DFT results

At the HISS level, Zr-on-Si substitution near the interface between an orthorhombic Hf0.5Zr0.5O2(100) overlayer and amorphous SiO2 (d = 2.0 Å from interface 1 into a-SiO2, local coordination 4 × O) (remark: one site in one model; shallow levels aren't counted) shows a stable charge across the gap of orthorhombic Hf0.5Zr0.5O2 of 0.00 e.